Calculated properties

crystal; symmetry; system; theory; binding energy of the complex for Se_Si• + N_i× → (Se_Si-N_i)• (isolated defects minus complex) [eV]
diamond cubic Si; Fd-3m, #227; defect pair of selenium on a lattice site and an interstitial nitrogen atom; DFT (r2SCAN); 1.55